DFT results

Task: estimate the GLLB-SC result for Li₂GaAlO₄ (space group C2/m) ((001) in-plane biaxial strain of +2%).
Answer: electron band mass 0.51 m₀

Q: What does rev-vdW-DF2 give for Sn2SSe (space group Pmn21) (-0.5% uniaxial strain along [001]) (remark: doubtful)?
A: The electron band mass is 0.23 m₀.

Task: estimate the SCAN result for SnGeS₂ (space group P4mm).
Answer: electron band mass 0.33 m₀

Q: What does WC give for ZrCoAs (space group F4̄3m) (remark: doubtful)?
A: The electron band mass is 1.12 m₀.

Q: What does vdW-DF-cx give for calcite-type ScBO3 (space group R-3c)?
A: The electron band mass is 1.51 m₀.

Task: estimate the PBEsol+D3 result for a sheet of GaSe.
Answer: electron band mass 0.15 m₀

Task: estimate the WC result for GaAlO₃ (space group R3m) ((112̄0) in-plane biaxial strain of -0.8%).
Answer: electron band mass 0.29 m₀

Q: What does GGA-PBE give for KHAs₂O₆ (space group P2₁/c) ((100) in-plane biaxial strain of +1.2%)?
A: The electron band mass is 0.56 m₀.

Q: What does GGA-PBEsol give for Cd5MgS3Se3 (space group P3m1)?
A: The electron band mass is 0.10 m₀.

Task: estimate the r²SCAN result for LuScO₃ (space group I4/mcm).
Answer: electron band mass 0.38 m₀

Task: estimate the LDA result for Pb₂MoO₅ (space group C2/m).
Answer: electron band mass 1.09 m₀

Task: estimate the r²SCAN result for YAlO₃ (space group Imma).
Answer: electron band mass 0.78 m₀

Q: What does rev-vdW-DF2 give for GaB₃N₃As (space group Cm) (at 2 GPa) (remark: doubtful: the gap is so narrow that the bands may be inverted)?
A: The electron band mass is 0.74 m₀.

Q: What does r²SCAN give for an atomically thin sheet of ScSbSeTe₂ (+2% in-plane biaxial strain)?
A: The electron band mass is 0.28 m₀.

Task: estimate the GGA-PBE result for AlB3N4 (space group P3m1) (-1% biaxial strain in the (11-20) plane).
Answer: electron band mass 0.71 m₀

Q: What does GGA-PBEsol give for SrSc₂TiO₆ (space group R32)?
A: The electron band mass is 1.08 m₀.

Q: What does LDA give for SbAlSe₂Te (space group R3m) (remark: doubtful: the gap is so narrow that the bands may be inverted)?
A: The electron band mass is 0.22 m₀.

Task: estimate the TPSS result for GaAl₃P₄ (space group Cc) (remark: doubtful).
Answer: electron band mass 0.33 m₀

Task: estimate the GGA-PBEsol result for Sn₃Si₃N₈ (space group Pm) ((010) in-plane biaxial strain of +2.4%).
Answer: electron band mass 0.27 m₀

Q: What does optB88-vdW give for GeBi₃SbTe₇ (space group P3m1)?
A: The electron band mass is 0.13 m₀.

Task: estimate the GGA-PBE result for FeAsS (space group P21/c).
Answer: electron band mass 2.67 m₀

Task: estimate the rSCAN result for CaGe₂SiS₅ (space group Cm).
Answer: electron band mass 1.33 m₀

Task: estimate the r2SCAN+SOC result for double perovskite LiSr₂ReO₆ (space group Fm3̄m).
Answer: electron band mass 1.02 m₀

Task: estimate the LDA result for In₃AlO₆ (space group R3).
Answer: electron band mass 0.22 m₀